[r²SCAN] amorphous InGaZnO4 (cooled at 3 K/ps), O atom (bonded to 2 In and 1 Ga; 2.63 Å from the defect) at interstitial H (charge -1; as H on metal; nearest metals Zn at 1.6 Å, In at 1.8 Å, In at 3.4 Å, In at 3.4 Å and Zn at 3.4 Å) (remark: not checked against measurements; a learned potential made the glass; usually not the lowest form at this charge; includes a lasting rearrangement of the glass; without the cell's charged background, about 0.2 eV higher per unit of positive charge; with the core hole its sign may differ): initial-state contribution to the O 1s binding energy shift from the average over O atoms in the defect-free film = -0.68 eV, initial-state O 1s core-level shift (CLS) from the same atom's binding energy in the pristine structure = -0.03 eV